We ran DD-PBE0 on HSE06 geometries on the N-vacancy pair (NO–VZn) in zinc oxide (charge +1, spin 1, about C1 symmetry, nucleus: Zn with 3 O at 1.92 to 1.95 Å and 1 N at 2.14 Å, 2.14 Å from the atom with the most spin) and found that its ⁶⁷Zn quadrupolar coupling constant C_Q is 30.2 MHz and its net spin within the atom's Voronoi cell is 0.055 electrons.
We ran r2SCAN on HSE06 geometries on a Zn vacancy defect (VZn) in IGZO in P2/m, No. 10 (Ga and Zn ordered in rows, charge +1, spin 1/2, about C1 symmetry, nucleus: Zn with 5 O at 1.95 to 2.21 Å, 2.87 Å from the atom with the most spin) (remark: the state is in doubt) and found that its ⁶⁷Zn quadrupolar coupling constant C_Q is 29.8 MHz and its net spin within the atom's Voronoi cell is 0.015 electrons.